* double perovskite Sr₂ZnUO₆, (011) surface plane: r2SCAN γ$_{surf}$ 0.86 J/m²
* GaIr$_{3}$La$_{6}$ (space group #38): r2SCAN cell volume per atom 26.6 Å^3/atom
* Zn3In2Se6 (space group R3): the study of doping limits (r2SCAN, against HSE06's band edges) CBM energy minus n-type Fermi-level pinning energy 0.18 eV, p-type dopability limit above the valence band edge 0.76 eV, lower of the n-type and p-type doping limits 0.18 eV
* B$_{2}$Ni$_{5}$Y (space group #71): r2SCAN E$_{f}$ -0.43 eV per atom